Simulation summary

PET-OMat-S (machine-learned potential) predicts that Ba2SrPbSe4 in No. 10 has a formation energy per atom of -1.67 eV per atom.
PET-OMAD-S (machine-learned potential) gives Hg2Zn5S4Se3 in No. 160 a C44 of 21.74 GPa, a Poisson's ratio (Voigt–Reuss–Hill average) of 0.329, a longitudinal sound velocity vl (polycrystalline) of 4.048 km s⁻¹, a polycrystalline shear wave velocity of 2.046 km s⁻¹ and a Debye temperature from elastic wave velocities of 243.1 K.
DFT-PBEsol predicts that Sr4AsP in Cmcm has a B0 of 34 GPa.
MACE-MPA-0 (machine-learned potential) predicts that TiTaNbAl9 in Fmm2 has a B0 of 150 GPa.
hybrid DFT (HSE06) gives BaZnTe2O7 in Ama2 (-1% biaxial strain in the (001) plane) a lowest ω_opt(Γ) (< 0 if imaginary) of 58.68 cm⁻¹.
HSE03 gives SnPtO4 in No. 10 a calculated direct gap Eg,dir of 1.274 eV.
hybrid DFT (HSE06) predicts that Ca6Al3GaAs8 in No. 1 has a calculated bandgap of 1.65 eV.
DFT-PBEsol predicts that In2Al2PSb2As in No. 5 (remark: without LO-TO splitting) has a top zone-centre optical mode of 384 cm⁻¹.
DFT (r2SCAN) gives LiTiRhSn in F-43m an atomic volume of 15.4 Å³/atom.
DFT-PBEsol predicts that TiNiGe in Pnma (+0.75% biaxial strain in the (001) plane) (remark: without LO-TO splitting) has a top zone-centre optical mode of 312 cm⁻¹.
DFT-PBEsol predicts that Hg2Zn5S5Te2 in No. 160 has a B0 of 61 GPa.
hybrid DFT (HSE06) gives Sc2SnS4 in No. 12 a calculated bandgap of 0.87 eV.